DFT results

[transition-state theory on rev-vdW-DF2//r²SCAN+rVV10] bare W(110), reaction MoCl5 → MoCl4* + Cl* at a full inhibitor layer of 2,2,6,6-tetramethyl-3,5-heptanedione (enol) (bound by Hthd → C11H19O2* + ½ H2; 1.3 per nm²), 1.48 nm² cell, gas at 10 Pa (remark: not checked against measurements; from a constrained structure, not a true saddle; other bonds change too; with estimated vibrations): log10 of the site-normalized net reaction rate in s⁻¹ at 250 °C, with competing channels neglected = 4.1, log10 of the site-normalized net reaction rate in s⁻¹ at 400 °C, with competing channels neglected = 4.1, log10 of the site-normalized net reaction rate in s⁻¹ at 550 °C, with competing channels neglected = 4.0